Simulation summary

BaIrRhB2 in F222 / BEEF-vdW / density of states within about 0.4 eV of the Fermi energy: 0.275 states/eV per atom
orthorhombic Al2 In1 Mg3 Y6 in Immm / vdW-DF2 / density of states within about 0.4 eV of the Fermi energy: 0.660 states/eV per atom
tetragonal Ge2 Ru2 Sr1 in I4/mmm / vdW-DF2 / density of states within about 0.4 eV of the Fermi energy: 0.567 states/eV per atom
tetragonal Cu1 Hg3 Ti4 in I4/mmm / HSE06 (remark: doubtful: the cells may be in different spin or electronic states, so their differences needn't come from the stated change) / density of states within about 0.4 eV of the Fermi energy: 0.482 states/eV per atom / ΔH_mix relative to TiHg (P4/mmm) and TiCu (P4/mmm): -8.463 meV per atom
trigonal N6 Ta2 Ti1 W3 in P3m1 / LDA / density of states within about 0.4 eV of the Fermi energy: 0.380 states/eV per atom
monoclinic Mg5 Nb1 O6 in C2/m / r2SCAN (remark: doubtful: a missing or small moment may come from starting with too little spin, or none) / density of states within about 0.4 eV of the Fermi energy: 0.573 states/eV per atom
monoclinic Cd1 Ir3 Sr6 Zn2 in Cm / AM05 / density of states within about 0.4 eV of the Fermi energy: 0.595 states/eV per atom
AlAu in P-3m1, 4 + 4 superlattice / HSE06 (remark: doubtful) / density of states within about 0.4 eV of the Fermi energy: 0.267 states/eV per atom
cubic Fe1 O1 Sr3 in Pm-3m / N12 / density of states within about 0.4 eV of the Fermi energy: 1.324 states/eV per atom / spin polarization near EF: -61.33 % / highest zone-center phonon frequency of the computed cell: 299.1 cm⁻¹ / largest local magnetic moment (spin contribution): 2.629 Bohr magnetons
monoclinic Ag4 V1 in C2/m / PBEsol+SOC / density of states within about 0.4 eV of the Fermi energy: 0.735 states/eV per atom / largest local magnetic moment (spin contribution): 2.294 Bohr magnetons / highest atom-resolved orbital moment mL in absolute value: 0.042 Bohr magnetons
tetragonal Sc3 W1 Zn2 in P4/mmm / LDA / density of states within about 0.4 eV of the Fermi energy: 1.128 states/eV per atom
tetragonal Bi2 Hg1 Sn1 in I-42d / r2SCAN / density of states within about 0.4 eV of the Fermi energy: 0.189 states/eV per atom